According to PET-OMat-S (machine-learned potential), MnPd3Co3Pt in P4mm has a lowest zone-center optical phonon frequency (negative if imaginary) of 93.84 cm^-1.
At the HSE06+D3(BJ) level, C13H12N2O2 in P-1, no. 2 (pressurized to 1 GPa) (remark: doubtful: the cell isn't fully relaxed) shows a lowest zone-center optical phonon frequency (negative if imaginary) of 51.42 cm^-1.
At the MACE-MPA-0 (machine-learned potential) level, Al2Ga5N5Sb2 in R3m, no. 160 shows a lowest zone-center optical phonon frequency (negative if imaginary) of 11.40 cm^-1.
At the r2SCAN+D3(BJ) level, C6H3F5O3Se in P-1 (at 0.5 GPa) shows a lowest zone-center optical phonon frequency (negative if imaginary) of 17.99 cm^-1.
According to MACE-MPA-0 (machine-learned potential), GaRhNbLi in F-43m, no. 216 has a lowest zone-center optical phonon frequency (negative if imaginary) of 196.3 cm^-1.
According to MACE-MPA-0 (machine-learned potential), Fe3Pb2 in R-3m has a lowest zone-center optical phonon frequency (negative if imaginary) of 48.22 cm^-1.
According to PBEsol, CoRu in Pmma, no. 51 has a lowest zone-center optical phonon frequency (negative if imaginary) of 152.2 cm^-1.
At the SevenNet-0 (machine-learned potential) level, SnHf2 in P63/mmc, no. 194 shows a lowest zone-center optical phonon frequency (negative if imaginary) of 25.09 cm^-1.